{"formula": "N3PPt2", "sg": "P21, no. 4", "xc": "PET-MAD-S 1.6 (machine-learned potential)", "incompressibility [GPa]": 228}
{"formula": "GaMgNiO4", "sg": "Imma, no. 74", "case": "+1% (100) biaxial strain, out-of-plane dimension fixed", "xc": "MACE-MPA-0 (machine-learned potential)", "strain energy [meV per atom]": 2.365, "mean biaxial stress (tension positive) [GPa]": 3.593}